Simulation summary

- trigonal Fe4 Nb1 Ti1 [P-3m1]: DFT (PBEsol) (remark: the magnetic order is undecided) net magnetic moment μ 0.00 μ_B/atom
- V8GaC4 [C2/m], dilute Co solute: DFT (r2SCAN) enthalpy of solution of Co 0.54 eV, cobalt solution energy E_sol at saturation 0.70 eV, Co impurity relaxation volume Ω_rel -2.5 Å^3
- monoclinic Ca1 Cr1 Nb1 O6 Sr1 [Pc]: DFT (r2SCAN) shear modulus G 100 GPa, Young modulus 252 GPa
- rhombohedral Co1 Ni1 O3 [R-3]: DFT (r2SCAN) ΔHf -1.20 eV per atom
- Ta5Mo11 [Pm]: DFT (r2SCAN) cell volume per atom 16.3 Å³ per atom
- D022 VNi3 [I4/mmm]: DFT (r2SCAN) mass per unit volume 8.68 g/cm3, decomposition energy (negative if stable) -47 meV per atom, crystal binding energy relative to isolated atoms 4.88 eV per atom, total density of states (TDOS) at EF 0.55 per eV per atom
- Cu4CdZnSn2S8 [C2]: hybrid DFT (HSE06) net magnetic moment μ 0.00 μ_B/atom
- rhombohedral N2 Ti4 Zn1 [R-3m]: DFT (r2SCAN) mass per unit volume 5.34 g/cm3, decomposition energy (negative if stable) 36 meV per atom, crystal binding energy relative to isolated atoms 5.52 eV per atom, total density of states (TDOS) at EF 0.69 per eV per atom
- monoclinic Li2 Mn1 Ni1 O8 P2 [P21/m]: r²SCAN+U ΔHf -2.39 eV per atom
- HgGa4As4Se [R3m]: hybrid DFT (HSE06) calculated VBM–CBM gap 0.99 eV
- cubic O1 Ti3 Zn2 [P4132]: DFT (PBEsol) surface energy of the most stable facet and termination 2.01 J m-2
- monoclinic In3 O2 Ti9 [C2/m]: DFT (r2SCAN) net magnetic moment μ 0.00 μ_B/atom
- tetragonal As3 Ca2 In1 Pt7 [I-4m2], (116) slab: DFT (r2SCAN) specific surface energy 0.93 J m-2
- orthorhombic Ga2 O5 Sr2 [Pbca], (101) slab: DFT (r2SCAN) specific surface energy 1.17 J m-2
- hexagonal Lu1 N2 Ta1 [P63/mmc]: DFT (r2SCAN) net magnetic moment μ 0.00 μ_B/atom
- Tb4TeS3 [P63/mmc]: DFT (r2SCAN) (remark: 4f moments left out) net magnetic moment μ 0.00 μ_B/atom
- monoclinic In2 Mg3 Sr1 [C2/m]: r²SCAN+rVV10 cell volume per atom 27.1 Å³ per atom
- CuGa11Se30 [P1]: r²SCAN+rVV10 cell volume per atom 25.1 Å³ per atom
- rhombohedral Ge1 Sb2 Te4 [R-3m]: HSE06+D3 cell volume per atom 28.9 Å³ per atom
- hexagonal Ge3 La1 Rh6 Si1 [P-6m2]: DFT (r2SCAN) shear modulus G 89 GPa, Young modulus 231 GPa
- orthorhombic Ca3 Pb1 Se4 [Pmmm]: r²SCAN+rVV10 mass per unit volume 4.99 g/cm3, decomposition energy (negative if stable) 16 meV per atom, crystal binding energy relative to isolated atoms 4.47 eV per atom
- trigonal La3 N2 [P-3m1]: r²SCAN+D4 interlayer slip barrier per unit area 1.40 meV/Å², interlayer sliding barrier (at the harder gap if there are two) 1.40 meV/Å²
- tetragonal Ag3 Bi1 Te4 [I-42m]: r²SCAN+rVV10 cell volume per atom 33.3 Å³ per atom
- Cs2PtC2 [P-3m1]: DFT (r2SCAN) calculated VBM–CBM gap 1.36 eV
- orthorhombic Ge4 Sc5 [Pnma], (101) slab: r²SCAN+rVV10 electron work function 4.18 eV
- monoclinic Mn3 O8 Pb2 [C2/m]: r²SCAN+rVV10 highest magnetic moment on any atom 2.47 μ_B, magnetization 0.00 T, E(lowest non-FM order) − E(FM) -5 meV per magnetic atom
- cubic As4 Ba4 Si1 [P-43n]: hybrid DFT (HSE06) calculated min. direct gap 1.61 eV, bandgap calculated with spin–orbit coupling (SOC) 1.52 eV
- hexagonal Fe3 Zr1 [P63/mmc]: r²SCAN+rVV10 net magnetic moment μ 1.50 μ_B/atom
- tetragonal Ag4 As2 Ba1 [P42/mnm]: DFT (r2SCAN) net magnetic moment μ 0.00 μ_B/atom
- NbFeAl [Amm2], (100) surface: RPBE RPBE adsorption energy of N -1.13 eV
- cubic Al1 Li1 Si1 [F-43m], (110) slab: the study of adsorption in HSE06 (starting from r²SCAN's structures) (remark: at this coverage) HSE06 ΔE_ads(H) -0.11 eV
- orthorhombic Hf2 N1 [Pnnm]: DFT (r2SCAN) cell volume per atom 15.3 Å³ per atom